Simulation summary

crystal & space group & method & remark & result \\
\hline
Y$_3$Mg$_2$Cu$_3$ & Cmcm, No. 63 & r²SCAN & the magnetic order is undecided & net spin moment 0.06 Bohr magnetons per atom \\
ZnAl$_2$S$_4$ & Fd$\bar{3}$m, No. 227 & ensemble Monte Carlo (on r2SCAN's valleys corrected by HSE06) & - & average electron velocity over the first 50 nm at 100 kV/cm 0.845 10⁷ cm/s; electron drift velocity at 100 kV/cm 0.89 10⁷ cm/s \\
BaCu$_3$O$_4$ & Cmmm, No. 65 & r²SCAN & - & shear modulus 41 GPa; modulus of elasticity 106 GPa \\
paralaurionite (Pb(OH)Cl) & - & the Bethe-Salpeter equation for an X-ray absorption spectrum (on r2SCAN's bands) & - & BSE absorption cross-section at the first Cl K-edge peak 0.21 Mb \\